| compound | functional | result |
|---|---|---|
| AlClI2 on Al-terminated γ-TiAl(110) | rev-vdW-DF2 | ZPE change on adsorption 0.01 eV; net QTAIM charge on the adsorbate -1.27 e; adsorbate-induced work function change, one adsorbate per 1.37 nm² 0.43 eV; largest harmonic frequency of the adsorbed species 291 1/cm |
| HCN on the Al/Rh-terminated (110) surface of RhAl | rev-vdW-DF2 | ZPE change on adsorption 0.04 eV; net QTAIM charge on the adsorbate -1.05 e; adsorbate-induced work function change, one adsorbate per 1.01 nm² -0.31 eV; largest harmonic frequency of the adsorbed species 2993 1/cm |